formula  space group  system  theory  remark  result
vacuum-separated ZrO2 (011) slab containing 8 cation planes and constructed from the non-centrosymmetric orthorhombic structure (space group Pca2_1)  -  polar axis: c, surface substitution: O by NH, 3 per face, cell area: 38 Å²  r2SCAN+rVV10  not checked against measurements; it may have no barrier to the lower form; sensitive to the arrangement of H; only metastable  E_vac(P+ face) − E_vac(P− face) -1.02 eV
wurtzite AlN  P63mc  Mn on Al's site  r²SCAN  -  QTAIM charge of the Mn atom with the defect in the +2 charge state 1.70 e; QTAIM charge of the Mn atom with the defect in the +1 charge state 1.63 e; QTAIM charge of the Mn atom with the defect in the 0 charge state 1.50 e; QTAIM charge of the Mn atom with the defect in the -1 charge state 1.28 e
α-MoSi2  I4/mmm  geometry optimized at the r²SCAN level  PBEsol + Boltzmann transport with a constant relaxation time  the same calculation in r2SCAN missed its lab check on Hall coefficients for a constant mean free path  ordinary R_H (B ∥ a, B → 0, 295 K) -5.75 ×10⁻¹⁰ m³/C; ordinary part of the weak-field Hall coefficient at 295 K for H//c (R_H < 0 if electron-like) 49.3 ×10⁻¹⁰ m³/C; orientationally averaged weak-field ordinary Hall coefficient at 295 K 12.6 ×10⁻¹⁰ m³/C
F/Si(100)-(2×1) with F-Si-Si-F dimers  -  etch step (*Si)2(*SiF)SiF + HF(g) → (*Si)2SiF2 + *SiHF (HF breaking the Si-Si dimer bond; biaxially strained by -2%), in-plane cell area of 1.14 nm²  HSE06-D3(BJ)//r2SCAN+rVV10  r2SCAN+rVV10 missed its lab check on barriers  activation energy from the adsorbed state 1.61 eV; relative TS energy (separated reactants = 0) 1.30 eV; backward activation energy E_a,b 2.61 eV; ΔE‡_overall (maximum of E_j − E_i with state j after state i) 1.61 eV
loss of the CH3NC(CH3)NCH2 ligand from adsorbed Rh(CH3NC(CH3)NCH2)(CO)2, giving Rh(CO)2* + CH3NC(CH3)NCH2*, on Rh(111)  -  -  harmonic transition-state theory on rev-vdW-DF2  this method missed its lab check on barriers; a bond is so stretched that an adsorbate may be little more than its pieces; a ligand is bound by another atom than usual  log₁₀ of the forward rate constant k_f (s⁻¹) at 200 °C 10.3; log₁₀ of the forward rate constant k_f (s⁻¹) at 300 °C 11.1; log₁₀ of the forward rate constant k_f (s⁻¹) at 400 °C 11.7
the gas-phase dissociative electron attachment e⁻ + AlBr3(NCMe) → AlBr2(NCMe) + Br⁻  -  NCMe: acetonitrile  PBE0-D3(BJ)//ωB97X-D3(BJ)  not checked against measurements  E_th (thermochemical, 0 K) 1.16 eV
gas-phase ion-pair formation e⁻ + Hf(vinyl)Cl3 → Hf(vinyl)Cl2⁺ + Cl⁻ + e⁻  -  -  PBE0-D3(BJ)//ωB97X-D3(BJ)  not checked against measurements  E_th (thermochemical, 0 K) 8.60 eV
low-cristobalite SiO2 (101) facet terminated by single silanols at 4.9/nm²  -  In atom (in C2H6InO3; bonded to 2 C, and to O of the surface) of the adsorbed product of the step O-InMe2* + O3 → O-InMe(CH2-OOOH)* (earlier: InMe3 binds at O-H and loses Me as CH4), areal coverage of 0.61 per square nanometer  r2SCAN on r2SCAN+rVV10 geometries  the product may have lower forms  net Bader charge of the indium atom in the ground state 1.43 e; Bader charge on In in the core-hole state, including the charge of the hole 1.82 e; Bader electrons gained by the adsorbate upon core-hole creation (overestimates the charge transfer) 0.17
calcium-doped HfO2, antipolar orthorhombic phase (Pbca), 3.12% of cation sites doped, 1.56% of oxygen sites vacant as compensation  -  epitaxial constraint: polar phase (111), biaxial strain +3%, orientation of lowest energy for this phase, 1 SQS, Hf31CaO63  HSE06 on r2SCAN+rVV10 geometries  not checked against measurements  energy relative to the polar orthorhombic Pca2_1 film 1.8 meV per formula unit
bare (110)-oriented molybdenum surface  -  Cl atom (bonded to 3 Mo of the surface) of reacted HCl (split into Cl (on Mo) and H (on Mo)), areal coverage of 0.89 per square nanometer  PBEsol ΔSCF on r2SCAN+rVV10 geometries  other products may be lower  BE(Cl 2p3/2) relative to the Fermi edge with single-line experimental calibration 199.45 eV
a parallel bilayer of HfSe2 midway between AbC AbC and AbC BcA stacking  -  sites lettered from the bottom, anions in capitals  LDA  not checked against measurements; rough, as the gap is nearly or fully closed  ΔE relative to AbC AbC stacking 39.33 meV per unit cell; distance from the top atomic plane of the lower layer to the bottom atomic plane of the upper layer 3.063 angstrom
Ru(0001), with a full layer of H in fcc hollows  -  (cyclopentadienyl)tris(dimethylamido)hafnium adsorbed, 1.01 nm² cell  r2SCAN+rVV10  not checked against measurements; a lower, reacted state exists  molecular adsorption energy, E(surface + molecule) − E(surface) − E(molecule) -1.04 eV
clean amorphous Al2O3 surface  -  reaction Al(acac)* + Hacac(g) → Al(acac)2* + H* (on O) at a top Al atom (originally bonded to 3 O), cell area 1.11 nm²  HSE06-D3(BJ)//r2SCAN+rVV10  not checked against measurements; a state may be metastable; one patch of a glass that a learned potential made  reaction energy of the ligand uptake step -2.08 eV
Zr(NEtMe)4 adsorbed on Si0.5Ge0.5(100)-(2×1), with one Cl on each dimer atom  -  coverage 0.41 per nm², intact  r2SCAN+rVV10  not checked against measurements; the gap nearly closes, so it's sensitive to the cell and method; one random arrangement of the alloy  E_ad (negative values indicate attraction to the surface) -0.69 eV
monoclinic HfO2  P21/c  Ru on Hf's site, net spin 1 μB at charge -3 and 0 μB at charge -4, in a metastable form at charge -3  HISS  one charge is never the lowest (negative U); a lower electronic state was found; the host also self-traps holes; such values missed their lab check  vertical photoluminescence energy for hole capture at charge -4 3.79 eV
tetragonal (P42/nmc) Hf0.5Zr0.5O2 with Al on 3.12% of the cation sites, Ga on 3.12% of the cation sites and compensating vacancies on 1.56% of the O sites  -  stress-free, one quasi-random Hf15Zr15AlGaO63 cell  r²SCAN  the same calculation in r2SCAN+rVV10 missed its lab check  energy above the polar orthorhombic phase (Pca2_1) 12.0 meV per formula unit